Calculated properties

Within r2SCAN+rVV10, MgCp2 adsorbed on bare anatase TiO2(101) (coverage 0.86 per nm², intact) (remark: partly dissociated, with a bond stretched by over 18%) is found to have a surface deformation energy of 1.38 eV, an adsorbate distortion energy of 3.27 eV, an interaction energy between the distorted adsorbate and distorted surface of -6.08 eV and a nonlocal dispersion contribution to the adsorption energy of -0.72 eV.